At the PBE0-D3(BJ)/SMD//B3LYP-D4 level, the GeH$_2$(GeH$_3$)–H + HF reaction in water (Ge–H cleavage, germanium cluster model) (3 more waters included explicitly, 1 mol dm⁻³ etchant, proceeds directly with no adduct) (remark: this method missed its lab check; the change with temperature is unreliable; ωB97M-V's barriers for Ge and SiGe are far above those from measured etch rates) shows a log10 of the pseudo-first-order Eyring rate constant per bond in s⁻¹ at 80 °C and 1 mol/L etchant of -9.3.
At the HSE06-D3(BJ)//r²SCAN+rVV10 level, methylsilane adsorbed on bare Si0.5Ge0.5(100), with buckled dimers (p(2×2)) (1.22 nm² cell) (remark: not checked against measurements; one random arrangement of the alloy) shows an adsorption energy for molecular (undissociated) adsorption, negative if favorable of -0.74 eV.
According to HSEsol, a fluorine-for-oxygen substitution paired with a magnesium-for-aluminum substitution in corundum (Al$_2$O$_3$) (lowest formation energy configuration for each q) (remark: the pair may not be bound; not checked against measurements) has a (2-/0) charge transition level above the VBM of 8.02 eV, a dε(0/-2)/dP, referenced to the VBM of 19 meV/GPa and a pressure coefficient of the depth of the (0/-2) charge transition level below the conduction band edge of 30 meV/GPa.
According to r²SCAN-D4//ωB97X-D3(BJ), the gas-phase reaction Hf(CH3O)3Cp + cyclo[CH2SiH2CH2SiH2] → Hf(CH2SiH2CH2SiH2(cyclo[CHCHCHCHCH]))(CH3O)3 (second reactant: a molecular model of a carbosilane ring of two Si; surface modeled: a low-k organosilicate) (remark: not checked against measurements) has an enthalpy of reaction at 298 K of 34.4 kJ mol⁻¹.
At the B2GP-PLYP-D3(BJ)//ωB97X-D3(BJ) level, gaseous WO2S (name: dioxosulfidotungsten) (remark: not checked against measurements) shows a vertical ionization potential of 9.88 eV, an adiabatic IE of 9.55 eV, a vertical electron affinity (VEA) of 3.14 eV, an electron affinity E(optimized neutral) − E(optimized anion) of 3.39 eV and a VDE of the anion of 3.94 eV.
At the LC-ωPBE-D3(BJ)/SMD//B3LYP-D4 level, aqueous-phase scission of the yttrium–oxygen bond in Y(OH)$_2$(H$_2$O)-OY(OH)$_2$(H$_2$O) (a molecular model for Y$_2$O$_3$) by the HF$_2$⁻ ion (1 M etchant, 3 more waters treated explicitly, bond from the metal to the incoming group forms first) (remark: this method missed its lab check; the metal has fewer neighbors than in many solids, so may react far more easily than its film; the metal may hold too few waters; ωB97M-V's barriers on metals are below measured ones; forms with a further bridge, which can be much lower, were left out) shows a Δ‡G at 25 °C (greatest increase from the reactants or any preceding local minimum) of 41.1 kJ mol⁻¹ and a log10 of the pseudo-first-order Eyring rate constant per bond in s⁻¹ at 25 °C and 1 mol/L etchant of 5.6.
At the ωB97X-D3(BJ) level, gaseous SnCl3I⁻ (doublet, anion of: trichloroiodotin) shows a shortest center-to-ligand Sn-Cl distance of 2.389 Å, a largest Sn–Cl separation between centre and ligand of 2.460 Å, a tin–iodine distance of 2.884 Å, a chlorine–tin–chlorine angle of 100 degrees, a smallest angle subtended at tin by its chlorine and iodine neighbours of 102 degrees and a largest Cl–Sn–I bond angle of 145 degrees.
According to rev-vdW-DF2, the splitting of surface-bound SiH$_2$OCH(CH$_2$N(CH$_3$)$_2$)(CH$_3$) into surface-bound SiHOCH(CH$_2$N(CH$_3$)$_2$)(CH$_3$) and one hydrogen adatom on the (111) face of nickel (remark: not checked against measurements) has a ΔE$_{rxn}$ (species adsorbed separately) of -0.42 eV.
According to HSE06 on r²SCAN+rVV10 geometries, 2H-stacked MoS$_2$ (P63/mmc) in which tantalum substitutes for 4.17% of the molybdenum atoms (impurity density 7.7×10²⁰ cm⁻³) (layered bulk, neutral dopants in a periodic supercell, undoped r2SCAN+rVV10 lattice parameters, without SOC) (remark: not checked against measurements) has an E$_V$ − E$_F$ of 0.390 eV and a Fermi level position below the conduction band minimum of 1.777 eV.
According to DFT-r2SCAN, an O atom (bonded to 1 In, 1 Ga and 2 Zn; 3.72 Å from the defect) at an O vacancy (charge 0; the missing O was bonded to 1 In, 1 Ga and 1 Zn; nearest metals In at 1.7 Å, Zn at 2.0 Å, Ga at 2.1 Å, Zn at 2.8 Å and Ga at 3.1 Å) in non-crystalline InGaZnO$_4$ formed by cooling at 3 kelvin per picosecond (remark: not checked against measurements; a learned potential made the glass; it may ionize in a larger cell; with the core hole its sign may differ) has an initial-state contribution to the O 1s binding energy shift from the average over O atoms in the defect-free film of 0.22 eV and a ΔE$_B$(O 1s, initial state) with respect to the same site in the defect-free cell of -0.11 eV.
According to r²SCAN+rVV10, the reaction O-H* + SiH3(NiPr2) → O-SiH2(NiPr2)* + H2 (SiH3(NiPr2) = (diisopropylamino)silane) on methylated amorphous SiO2 (a model of SiOCH), with 2.8 Si-CH3 and 1.4 OH per nm² (1.45 nm² cell) (remark: one patch of a glass that a learned potential made; the slab may have a lower form) has a H-H separation at the saddle point (bond formed in the reaction) of 1.17 Å, a Si–O separation at the saddle point for the bond that forms of 1.93 Å, a d$_{TS}$(O–H) of the bond cleaved in the reaction of 1.10 Å, a d$_{TS}$(Si–H) of the bond cleaved in the reaction of 1.68 Å and a lower limit of the transition-state imaginary frequency of 964 cm-1.
At the DFT-r2SCAN level, C at the Σ13 (31$\bar{4}$0)[0001] STGB in hcp Ru (A = 0.83 nm² per solute) (remark: not checked against measurements; the host has moments that may be an artifact) shows a surface segregation energy from an interstitial site in bulk Ru, solute at its most stable site on either fracture surface (negative if bound) of -1.62 eV.
According to rev-vdW-DF2, SiCl2F adsorbed on Si-terminated CoSi2(111) has a shortest adsorbate-to-substrate Si–Co bond distance of 2.29 Å, a shortest bond from adsorbate Si to surface Si of 2.92 Å, a length of the F–Si bond in the adsorbed state of 1.62 Å and a length of the Si–Cl bond in the adsorbed state of 2.09 Å.
At the PBE0-D3(BJ)//ωB97X-D3(BJ) level, gaseous Sb(NMe2) (name: (dimethylamido)antimony) (remark: the singlet is spin-contaminated, so the true gap may differ much; a ground state's spin is unsure) shows an electronic energy of the singlet state with respect to the triplet state of 0.12 eV.
At the r²SCAN+rVV10 level, Mg-doped wurtzite ZnO with Mg on 25% of cation sites (stress-free, one Zn$_{36}$Mg$_{12}$O$_{48}$ SQS, homogeneous ferroelectric reversal along the path through the layered-hexagonal nonpolar reference) (remark: not checked against measurements) shows a switching barrier E$_b$ of 63.9 meV per formula unit and an energy of the polarization-reversed state with respect to the starting state, for a fixed dopant arrangement of 0.0 meV per formula unit.
At the RPBE ΔSCF on r²SCAN+rVV10 geometries level, a Cl atom (bonded to Al and 2 Ru of the surface; one of 2 alike) of reacted InCl3 (split into ClIn (on Ru) and 2 × Cl (on Al and Ru)) on bare RuAl(110) (coverage 1.00 per nm²) (remark: not checked against measurements; other products may be lower) shows a chemical shift of the chlorine 2p3/2 binding energy relative to chlorine bonded to indium in InCl$_3$ vapour, corrected by adding the work function of the adsorbate-free surface of -2.39 eV.
At the PBE0-D3(BJ) on r²SCAN+rVV10 geometries level, the reaction Si-O + H2 → Si-H + H-O of one molecule with one Si-O bond in low-k organosilicate glass (SiCOH) with a 1:1 CH3:Si ratio (Si$_{22}$C$_{22}$O$_{33}$H$_{66}$ supercell) (at one 1.63 Å bond selected for a low product energy, attacked Si coordinated by 3 O and 1 C, leaving O by 2 Si, Si–O–Si angle 135°) (remark: the glass is a bond-switching model) shows a calculated HOMO–LUMO gap at Γ of the initial molecule-free cell of 7.66 eV, a calculated zone-centre energy gap of the cell before the neighbouring molecule reacts of 7.68 eV, a calculated gamma-point energy gap of the simulation cell at the TS geometry of 6.75 eV and a calculated Γ-point band gap of the product supercell of 7.67 eV.
According to ωB97M-V/SMD//B3LYP-D4 with no outer waters, the aqueous conversion of [Cu(C2HO4)(H2O)5]⁺ (octahedral, doublet, ligand bound by 1 carboxyl O, protonated at carboxyl O) to [Cu(C2HO4)(H2O)4]⁺ (square pyramidal, doublet, ligand bound by 1 carboxyl O, protonated at carboxyl O) (balanced by liquid water; ligand, in any protonation state: oxalate) (remark: not checked against measurements) has a standard Gibbs energy change at 25 °C of 2.3 kJ mol⁻¹.
According to dielectric-dependent range-separated hybrid r²SCAN, complex of N_S and an adjacent in-plane V_S in a free-standing 2H-phase WS$_2$ monolayer has an equilibrium charge state at midgap of -1 e, a most positive thermodynamically stable charge of 1 e and a lowest thermodynamically stable charge state of -1 e.
According to DFT-r2SCAN, InGaZnO$_4$ (R3m) containing 3.1×10²¹ cm⁻³ of Zr_Zn defects (25% of Zn sites) (layered Ga/Zn ordering, periodically repeated neutral impurities, r2SCAN lattice of the pure host crystal, spin-orbit coupling not included) (remark: not checked against measurements; the valence band edge is ill-defined) has a shift on doping of the fourth-lowest level into which the valence band edge splits of 5.475 eV and a spectral weight of the fourth-lowest level into which the valence band edge splits of 8.0 %.
At the a mean-field microkinetic model on optB88-vdW//rev-vdW-DF2 (worse than guessing on published processes) level, thermal ALD of MoSi2 on Si-terminated tetragonal MoSi2(112) from Mo(N(CH3)2)4, then SiH3N(CH3)2 (doses: 10 Pa for 2 s then 100 Pa for 10 s, with 5 s purges) (remark: this model missed its lab check; growth from the precursor alone may be false; the model has no sink for the precursor's carbon, so any that stays limits growth; saturation is unsure, as dense layers rebuild the surface; unlimited, CVD-like growth from an endless supply of gas, with solid Si3N4 favoured) shows a net growth per cycle of molybdenum at a deposition temperature of 200 °C of 1.6 atoms/nm² and a net growth per cycle of silicon at a deposition temperature of 200 °C of 3.2 atoms/nm².
At the DFT-PBEsol level, an anatase cell of 8 TiO$_2$ units in which neodymium replaces 2 of the titanium atoms and 1 oxygen atom is missing (energetically preferred among sampled configurations, mechanically free, P1 structure) (remark: not checked against measurements; the anatase cell is probably only metastable; the anatase cell is partly reconstructed) shows a lowest optical phonon frequency ω(Γ) for the 23-atom cell with no LO-TO correction of 53 cm-1 and a highest zone-centre optical phonon frequency in the 23-atom cell without LO-TO splitting of 884 cm-1.
At the ωB97X-D3(BJ) level, gaseous InH2(tBu) (name: (tert-butyl)dihydridoindium) shows an energy of zero-point vibrations of 3.605 eV.
According to a collision-limit estimate on CCSD(T)//PBE0-D3(BJ), the gas-phase reaction Zr(iBu)Cl3 → ZrCl3 + iBu (remark: not checked against measurements) has a log10 of an upper bound on the high-pressure rate constant in s⁻¹ at 200 °C of -11.8, a log10 of an upper bound on the high-pressure rate constant in s⁻¹ at 300 °C of -6.3 and a log10 of an upper bound on the high-pressure rate constant in s⁻¹ at 400 °C of -2.4.
At the r²SCAN-D4//ωB97X-D3(BJ) level, gaseous RuCl(OH) (name: chloro(hydroxo)ruthenium) (remark: not checked against measurements) shows a vertical ionization potential of 9.38 eV, an adiabatic IE of 8.90 eV, a vertical electron affinity (VEA) of 1.82 eV, an electron affinity E(optimized neutral) − E(optimized anion) of 1.93 eV and a VDE of the anion of 2.02 eV.
At the RPBE ΔSCF on r²SCAN+rVV10 geometries level, a C atom (bonded to 3 F and C; one of 2 alike) of intact adsorbed hexafluoroacetylacetone (enol) on clean c-TaN(100) with a distorted structure (coverage = 0.65/nm2) (remark: its lab check passed, but had no case like this; the thin slab distorts; the surface is metastable, as it has a lower form; the slab is probably too thin, so it may be 0.4 eV off) shows a C 1s binding energy (referenced to the Fermi level, calibrated to one measured line) of 291.99 eV.
According to LC-ωPBE-D3(BJ)/SMD//B3LYP-D4, the cleavage of the V–O bond by HF in water for the VO(OH)$_2$-OVO(OH)$_2$ cluster model of V$_2$O$_5$ (1 M etchant, 3 more waters treated explicitly, bond from the metal to the incoming group forms first) (remark: this method missed its lab check; includes the metal's uptake of water; the metal may hold too few waters; forms with a further bridge, which can be much lower, were left out) has a reactant-complex free energy at 25 °C, referenced to the free reactants of 31.9 kJ mol⁻¹, a ΔG‡(TS1) vs. separated reactants (V–F formation, 25 °C) of 40.0 kJ mol⁻¹, a relative free energy of the pre-cleavage intermediate carrying a new non-aqua ligand on the metal (25 °C, sum of isolated reactants set to zero) of -0.9 kJ mol⁻¹, a G(TS2) − G(separated reactants) for the V–O bond-breaking step at 25 °C of 53.6 kJ mol⁻¹ and a ΔG(separated reactants → product complex) at 25 °C of 30.9 kJ mol⁻¹.
According to harmonic transition-state theory on r²SCAN+rVV10//rev-vdW-DF2, dissociation of adsorbed SiH$_2$Cl into SiHCl* and H* on Si-terminated Mo$_5$Si$_3$(110) (remark: the same calculation in rev-vdW-DF2 missed its lab check on barriers) has a log10(k$_f$/s⁻¹) at 200 °C of 5.2, a log10(k$_f$/s⁻¹) at 300 °C of 6.7, a log10(k$_f$/s⁻¹) at 400 °C of 7.7 and a log10 of the reverse rate constant in s⁻¹ at 300 °C, per site at unit coverages of 5.7.
According to DFT-PBEsol, a 6-atom indium nucleus on the clean TiN(100) surface (most stable configuration found, no reaction with the surface) (remark: the same calculation in r2SCAN+rVV10 missed its lab check; a larger cell may hold a lower, longer shape) has an energy per atom to break the cluster up completely into isolated adatoms on the surface of 0.60 eV, a detachment energy of one atom to an isolated adatom of 0.50 eV, an average binding energy per atom of the supported cluster, free-atom reference (positive = bound) of 2.46 eV, a dissociation energy into adsorbed 4-atom and 2-atom clusters of 0.16 eV and a dissociation energy into adsorbed 3-atom and 3-atom clusters of 0.60 eV.
According to r²SCAN ΔSCF on r²SCAN+rVV10 geometries, a Cl atom (bonded to Ti of the surface) of the adsorbed product of the step HfCl4 → HfCl3* + Cl* on bare rutile TiO2(110) (coverage 0.87 per nm²) (remark: not checked against measurements; the product may have lower forms) has a Cl 2p3/2 binding energy shift relative to Cl bonded to Hf in gas-phase HfCl$_4$ of -2.21 eV, a Cl 2p3/2 binding-energy shift excluding final-state relaxation, relative to Cl bound to Hf in gaseous HfCl$_4$ of -0.42 eV and a screening contribution to the Cl 2p3/2 binding energy shift with respect to Cl bound to Hf in gaseous HfCl$_4$ of -1.79 eV.
At the HSE06 + Boltzmann transport with a constant relaxation time level, Ni2TaAl (Fm-3m) (r2SCAN structure) (remark: the same calculation in r2SCAN missed its lab check on Hall coefficients for a constant mean free path; the lattice has imaginary phonons at 295 K in one or more functionals) shows an ordinary Hall coefficient R$_0$ in the weak-field limit at 295 K (negative for electron-like carriers) of 1.78 ×10⁻¹⁰ m³/C.
According to ωB97X-D3(BJ), gaseous IrH(CH2CHCH2)(OH)(CO)3 has a dipole moment μ of 2.48 D.